Computed values

According to PBEsol, ordered Ba1.5Sr0.5MgSi2O7 (No. 8) has an energy of mixing from Ba2MgSi2O7 and Sr2MgSi2O7 in the P-421m structure of 0.973 meV/atom. At the HSE06 level, antimony at the germanium position in ordered Ge0.125Si0.875 (No. 166) (in-plane biaxial strain of +0.8%, (0001) orientation (pseudocubic {111}), 1-in-4 substitution) shows a density of states within about 0.4 eV of the Fermi level of 0.367 states/eV per atom. According to SCAN+rVV10, a (110)-oriented NiSbAs surface (No. 31) (slab thickness = 8.9 Å) (remark: doubtful: it includes the strain energy of another functional's geometry) has a surface energy of 0.83 J/m². According to HSE06, the (110) surface of Y3Ag2In (P4/mmm) (10.2 Å film) has a work function of 3.49 eV. At the LDA+U level, copper at the magnesium position in wolframite-type MgWO4 (1 in every 4 substituted) shows a net spin moment of the cell of 1 μB and a largest spin moment on one atom of 0.702 μB. At the MACE-MPA-0+D3(BJ) (machine-learned potential) level, Y4Cu4O4SeS3 (No. 107) shows a volume of 15.1 Å³ per atom. At the PBEsol level, TaSi2C3 (No. 119) shows a theoretical band gap of 0.00 eV. According to HSE03, the (010) surface of RbNa4I5 (C2/m) (6.9 Å film) has a theoretical band gap of 3.67 eV. At the HSE06 level, ordered Cs0.5Rb0.5CaAs (No. 99) shows a median energy of the optical transitions of 4.623 eV. At the r2SCAN level, In2Se5 (No. 87) shows a mean electron mass of 0.22 electron masses. According to HSE06, the (110) surface of InGaBi2 (I-42d) (4.6 Å film) (remark: doubtful: it includes the strain energy of another functional's geometry) has a surface energy of 0.27 J/m². According to r2SCAN, the (010) surface of Ti2NbC (C2/m) (10.6 Å film) has a surface energy of 2.65 J/m². According to r2SCAN, GeSc2Te4 (No. 119) has a lattice constant a of 5.907 Å, a lattice constant c of 11.70 Å, a density of 5.472 g/cm³, a mean distance to the nearest neighbour of 2.906 Å and a mean distance from Sc to its 6 nearest neighbours of 2.935 Å. According to PET-OMAD-S (machine-learned potential), a (100)-oriented CaMgSb2 surface (No. 59) (slab thickness = 6.5 Å) has a surface energy of 0.82 J/m². According to PBEsol, a (001)-oriented AuO surface (No. 15) (slab thickness = 10.2 Å) has a work function of 5.92 eV. At the r2SCAN+D3(BJ) level, the (110) surface of SrTl (Pm-3m) (11.4 Å film) shows a theoretical band gap of 0.00 eV. According to HSE06, a neutral missing magnesium atom in MgMnPd6 (No. 107) (cell size N_atoms = 32) (remark: doubtful: the cells may be in different spin or electronic states, so their differences needn't come from the stated change) has a density of states within about 0.4 eV of the Fermi level of 0.390 states/eV per atom, a spin polarisation near the Fermi level of -38.55 % and a net spin moment of the cell of 23.92 μB. At the HSE12 level, the (11-20) surface of ScVB4 (P6/mmm) (4.5 Å film) shows a work function of 4.67 eV. At the PBEsol level, platinum at the vanadium position in Cu3Au-type VIr3 (1 in every 8 substituted) shows a density of states within about 0.4 eV of the Fermi level of 0.731 states/eV per atom. At the r2SCAN level, TiIrRh2 (No. 123) shows a volume of 14.1 Å³ per atom. According to PBEsol+SOC, a 2D form of CaMnCl4 (No. 10) (2 layers thick) has a largest spin moment on one atom of 4.443 μB and a largest orbital moment on one atom, in size of 0.002 μB. According to rVV10, neutral interstitial oxygen in FeAs2O (No. 26) (cell size N_atoms = 32) has a theoretical gap between filled and empty levels of 0.015 eV. According to HSEsol, a neutral Pd vacancy (next to 1 Fe and 11 Pd) in FePd8 (I4/mmm) (27-atom cell) has a largest spin moment on one atom of 3.842 μB. According to mBEEF, HfGe2BiO8 (No. 119) has a density of states within about 0.4 eV of the Fermi level of 0.138 states/eV per atom.